Simulation summary

Crystal; Space group; System; Functional; Result
Nb7Co6; No. 166; +1.5% [11-20] uniaxial strain; mTASK; density of states within about 0.4 eV of the Fermi level 0.947 states/eV per atom
FeCoB2; No. 11; P21/m ordering, 40% unlike pairs; r2SCAN; "density of states within about 0.4 eV of the Fermi level 0.481 states/eV per atom; spin polarisation near the Fermi level -28.17 %; largest spin moment on one atom 1.461 μB"